compound  space group  system  functional  remark  result
triclinic BaAu₂(AsO₄)₂  P-1, triclinic  -  r2SCAN  -  shear modulus 19 GPa; elastic modulus (E) 50 GPa
VF4  P21/c  -  r2SCAN  -  net magnetization 0.0 μ_B/atom
Bi2ZrSnS6  Cm  -  r2SCAN+rVV10  -  heat of formation -0.8 eV per atom
Cr4Sb2P3  Pm  -  r2SCAN+rVV10  -  maximum local magnetic moment 3.17 μ_B; saturation magnetic polarisation J_s 0.17 T; absolute spin polarisation at the Fermi level 8 %; energy gain of the FM state over the most stable alternative spin configuration -64 meV per magnetic atom
Ca2RhSi  P-1  -  r2SCAN  -  heat of formation -0.7 eV per atom
cubic Cs₂Sn₂Se₃  P2₁3, cubic  (100) surface plane  r2SCAN  -  IP 3.9 eV
orthorhombic Ti₂SnO₅  Pnma, orthorhombic  -  r2SCAN+rVV10  -  net magnetization 0.0 μ_B/atom
hexagonal ZrTa₅C₂  P-6m2, hexagonal  -  r2SCAN  -  heat of formation -0.4 eV per atom
rhombohedral CaAlGe₃  R3m, rhombohedral  -  r2SCAN  -  heat of formation -0.3 eV per atom
orthorhombic LiSrCl₃  Cmcm, orthorhombic  -  r2SCAN0  -  heat of formation -2.6 eV per atom
rhombohedral Mn₂ZnC  R-3m, rhombohedral  -  r2SCAN  the magnetic order is undecided  net magnetization 1.2 μ_B/atom
monoclinic K₂V₂S₅  C2/c, monoclinic  -  r2SCAN+rVV10  -  heat of formation -1.2 eV per atom
triclinic Li₂C₂O₄·10H₂O  P-1, triclinic  -  r2SCAN+rVV10  -  volume 8 Å^3/atom
monoclinic BaCuFeF₆  P2₁/c, monoclinic  -  r2SCAN+U  -  calculated direct band gap 0.79 eV
orthorhombic Sr₂FeTi₂N₅  Immm, orthorhombic  -  r2SCAN  -  maximum local magnetic moment 2.20 μ_B; saturation magnetic polarisation J_s 0.00 T; energy gain of the FM state over the most stable alternative spin configuration -250 meV per magnetic atom
monoclinic Ti₂CO₂  C2/c, monoclinic  -  r2SCAN+rVV10  -  calculated electronic band gap 1.1 eV
trigonal PtIn₂Se₅  P-3m1, trigonal  -  r2SCAN+rVV10  -  volume 23 Å^3/atom
monoclinic BaLaMnF₇  P2₁/c, monoclinic  -  r2SCAN+U  -  volume 15 Å^3/atom
Ti3V2N5  P2/c  -  r2SCAN  -  volume 9 Å^3/atom
cubic Nb₄Si₃  I-43d, cubic  -  r2SCAN  -  net magnetization 0.0 μ_B/atom
triclinic YAu₄P₂F  P1, triclinic  -  r2SCAN+rVV10  -  heat of formation -1.0 eV per atom
monoclinic AlTiSe₃  P2₁/m, monoclinic  -  r2SCAN+U+rVV10  -  theoretical density 4.43 g cm⁻³; energy above the lowest-energy combination of other phases 1 meV/atom
monoclinic TlPb₂O₂I  P2₁/m, monoclinic  -  r2SCAN+rVV10  -  B_0 25 GPa
orthorhombic Cs₄SnGe₈  Pmn2₁, orthorhombic  -  r2SCAN  -  volume 38 Å^3/atom